DFT results

| formula | case | method | remark | result |
|---|---|---|---|---|
| HfCl<sub>4</sub> on the fully C–H terminated 4H-SiC(000-1) surface | molecular adsorption, coverage 1.02 nm⁻² | r2SCAN+rVV10 | - | closest nonbonded contact between adsorbate Hf and surface H 3.20 Å; largest change in Hf-Cl bond length on adsorption 0.003 Å |
| HfCp(NMe2)3 adsorbed on amorphous Si3N4 with 4.3 NH2 and 4.3 NH per nm² | molecular adsorption, coverage 0.86 nm⁻² | r2SCAN+rVV10 | one small patch, and a learned potential made the glass; the surface is metastable, as it has a lower form | closest nonbonded contact between adsorbate Hf and surface H 3.24 Å; largest change in Hf-C bond length on adsorption -0.040 Å; largest change in Hf-N bond length on adsorption 0.022 Å; largest change in C-N bond length on adsorption -0.012 Å |
| Hf(NMe2)4 adsorbed on TiN(111), with a full layer of NH in the places of the next N | molecular adsorption, coverage 0.68 nm⁻² | r2SCAN+rVV10 | an idealized termination | closest nonbonded contact between adsorbate Hf and surface H 3.39 Å; largest change in Hf-N bond length on adsorption 0.012 Å |
| Hf(NEt2)4 adsorbed on Si(100)-(2×1), with one H on each dimer atom | molecular adsorption, coverage 0.42 nm⁻² | r2SCAN+rVV10 | - | closest nonbonded contact between adsorbate Hf and surface H 3.58 Å; largest change in C-H bond length on adsorption -0.013 Å; largest change in Hf-N bond length on adsorption -0.012 Å |